{"formula": "trigonal Br6 Cd1 Ge2", "sg": "P-3m1, no. 164", "xc": "rev-vdW-DF2", "remark": "doubtful", "hole mass (harmonic mean over directions) [m_e]": 1.618}
{"formula": "Li2HfMoO6", "sg": "C2", "case": "-1.6% biaxial strain in the (010) plane", "xc": "PW91", "calculated band gap [eV]": 2.5}
{"formula": "trigonal Ta1 Zr1", "sg": "P-3m1, no. 164", "xc": "DFT (PBE)", "density of states within about 0.2 eV of the Fermi level [states/eV per atom]": 1.643, "mean Fermi velocity [10⁵ m/s]": 2.707}
{"formula": "trigonal As2 In3 Sb1", "sg": "P3m1, no. 156", "xc": "DFT (PBEsol)", "density [g/cm³]": 5.622, "mean distance to the nearest neighbour [Å]": 2.665, "lattice constant a [Å]": 4.409, "lattice constant c [Å]": 10.81, "mean distance from the Sb site to its 4 nearest neighbours [Å]": 2.775}